We ran r2SCAN on trigonal UCu2P2 (P-3m1, #164) and found that its ε1 at 633 nm is 9.2 and its dielectric loss factor ε″ at 633 nm wavelength is 17.
When monoclinic Y4Ni2Ag5 (P2/m, #10) is calculated with r2SCAN, the absorption cross section per unit volume of a small sphere in water from 400 to 700 nm is 23 μm²/μm³ and the absorption cross section per unit volume of a small sphere in water from 700 to 1350 nm is 6.0 μm²/μm³.
We ran r2SCAN on monoclinic CaNiSn2 (P2_1/m, #11) and found that its reflectance trough wavelength is 520 nm and its reflectance at the dip is 42 %.
We ran r2SCAN on rhombohedral ZnGa12Al6 (R-3, #148) and found that its imaginary part of the interband dielectric function at 3 eV is 14 and its imaginary part of the interband dielectric function at 5 eV is 2.7.
We ran r2SCAN on orthorhombic Fe2IrPt6 (Fmmm, #69) and found that its average Bader volume of Fe is 9.3 Å^3, its average Bader volume of Ir is 15.3 Å^3 and its average Bader volume of Pt is 16.3 Å^3.
When tetragonal Hf5Rh4Pd (P4/mmm, #123) is calculated with r2SCAN, the average Bader volume of Hf is 13.5 Å^3, the average Bader volume of Rh is 21.2 Å^3 and the average Bader volume of Pd is 21.7 Å^3.
When monoclinic CsKMn2Br6 (C2/c, #15) is calculated with r2SCAN+U+rVV10, the average volume per atom is 36.4 Å³/atom.
When monoclinic Ba2PdAg (P2_1/m, #11) is calculated with r2SCAN, the barium 5d density of states at the Fermi energy per eV per barium atom is 0.76, the palladium 4d density of states at the Fermi energy per eV per palladium atom is 0.094 and the silver 4d density of states at the Fermi energy per eV per silver atom is 0.024.